r2SCAN+rVV10 gives the barium cobaltite (100) surface [#63] (5.7 Å thick) a theoretical energy band gap of 0.53 eV.
rev-vdW-DF2 gives ZrTa2NbN4 [P4mm] a density of states N(E) averaged over approximately EF ± 0.4 eV of 0.393 states/eV per atom.
HSE12s predicts that a (110)-oriented surface of tantalum niobium carbide (Ta3NbC) [#12] (12.5 Å thick) has a density of states N(E) averaged over approximately EF ± 0.2 eV of 0.628 states/eV per atom.
vdW-DF-C09 gives a neutral N-on-C antisite in Nb2CN [P-6m2] (32-atom cell, from the pure elements) (remark: doubtful: it includes the strain energy of another functional's geometry) an E_f of -2.05 eV.